DFT results

orthorhombic IrNiRh4 (Cmc2_1, no. 36) by r²SCAN => site moments (Ni) 0.94 μB, site moments (Ir) 0.26 μB
monoclinic F8Ge2Si (C2/m, no. 12) by r2SCAN+rVV10 => formation energy -2.73 eV per atom
monoclinic C8H4CaO4 (P2_1/c, no. 14) by r2SCAN+rVV10 shifted to the HSE06 gap => refractive index at 589 nm (nearly perpendicular to the ab plane) 1.64, refractive index at 589 nm (along b) 1.72, refractive index at 589 nm (at 7° from a) 1.82
orthorhombic CsGaH2 (Pnma, no. 62) by r²SCAN => electron density of states mass 1.3 m_e, effective density of conduction states at 300 K 3.8e+19 per cm³, distance to the next conduction band 0.00 eV, hole mass 0.27 m_e, hole density of states mass 0.88 m_e, effective density of valence states at 300 K 2.1e+19 per cm³
MoO2(TeO3) (P21/c) by r2SCAN+rVV10 => electron mass within layers 2.2 m_e, electron density of states mass 6.3 m_e, effective density of conduction states at 300 K 3.9e+20 per cm³, distance to the next conduction band 0.00 eV, hole mass 2.1 m_e, hole mass within layers 2.5 m_e
tetragonal Ga4Ir2Ru (I4/mmm, no. 139) by r²SCAN => states at the Fermi level 0.32 per eV per atom
monoclinic CdCl6RbRu (C2, no. 5) by r2SCAN+rVV10 => electrons per atom (filled shells, Rb 4p) 6.0, band centre from the valence band top (filled shells, Rb 4p) -10.16 eV, electrons per atom (filled shells, Cd 4d) 10, band centre from the valence band top (filled shells, Cd 4d) -7.98 eV, electrons per atom (filled shells, Ru 4d) 6.5, band centre from the valence band top (filled shells, Ru 4d) -2.32 eV
RuAsO4 (I41md) by r²SCAN => bulk over shear modulus 2.04, longitudinal sound speed 7.56 km/s, transverse sound speed 4.12 km/s, mean sound speed 4.59 km/s, Debye temperature 632 K, minimum lattice thermal conductivity 1.9 W/(m K)
tetragonal Cl10Cs4Hg3 (I4/mmm, no. 139) by r2SCAN+rVV10 => electron mass (in the ab plane) 0.26 m_e, electron mass (along c) 2.3 m_e
Ti6TaIr5 (Immm) by r²SCAN => absorption of a small sphere in water (400 to 700 nm) 11 μm²/μm³, absorption of a small sphere in water (700 to 1350 nm) 3.2 μm²/μm³
hexagonal Nb3RuS6 (P6_322, no. 182) by r²SCAN => shear modulus 83.6 GPa, Young's modulus 201 GPa, Poisson ratio 0.20, density 5.49 g/cm³, hydrostatic bulk modulus 113 GPa, universal anisotropy index 0.05
tetragonal Ag4BrI3 (I-42m, no. 121) by r2SCAN+rVV10 => shear modulus 3.3 GPa, Young's modulus 9.5 GPa, Poisson ratio 0.45, density 5.56 g/cm³, hydrostatic bulk modulus 32.9 GPa, universal anisotropy index 2.2
cubic AlNiPtZn (F-43m, no. 216) by r²SCAN => unscreened plasma energy of free electrons 7.36 eV, lowest plasmon 18.26 eV, plasmonic quality −ε1/ε2 at 633 nm 0.54, sunlight absorbed by an opaque piece 34 %, daylight through a 10 nm film 40 %, mean interband ε2 from 800 to 2500 nm 8.6
orthorhombic CoHf3 (Cmcm, no. 63) by r²SCAN => elastic constant (C44) 36.1 GPa, elastic constant (C55) 52.2 GPa, elastic constant (C66) 58.5 GPa
orthorhombic CsF11Pa2 (Ibam, no. 72) by r²SCAN => formation energy -3.93 eV per atom
tetragonal H4PtRb2 (P4_2/mnm, no. 136) by r²SCAN => bulk over shear modulus 2.23, longitudinal sound speed 2.43 km/s, transverse sound speed 1.29 km/s, mean sound speed 1.44 km/s, Debye temperature 156 K, minimum lattice thermal conductivity 0.37 W/(m K)